[TASK] Ga on Hf's site near the interface of amorphous HfO2 on amorphous InGa3Zn2O8, 1.7 Å into the amorphous HfO2 from interface 1, at a site bonded to 5 O (remark: one site in one model; shallow levels aren't counted): stable charge with the Fermi level at the VBM of amorphous InGa3Zn2O8 = 0.00 e, stable charge with the Fermi level at the CBM of amorphous InGa3Zn2O8 = -1 e